DFT results

## bare W(110) versus amorphous Si3N4 with 4.3 NH2 and 4.3 NH per nm², initial uptake of Mo(CO)6 after the inhibitor trimethylamine (100 Pa; a layer with a one-molecule gap in each cell wherever it stays), precursor at 10 Pa
transition-state theory on r2SCAN+rVV10 (no better than guessing on published processes) results
remark: this method missed its lab check on sticking probabilities; first steps on ideal surfaces, not a film's selectivity; one patch of a glass that a learned potential made; the slab has a lower form; this approach missed its lab check on selectivity; uptake on W(110) may be too high
log10 of the relative uptake rate on W(110) versus Si$_3$N$_4$ at 150 °C: 11.8
log10 of the relative uptake rate on W(110) versus Si$_3$N$_4$ at 250 °C: 10.3
log10 of the relative uptake rate on W(110) versus Si$_3$N$_4$ at 350 °C: 9.3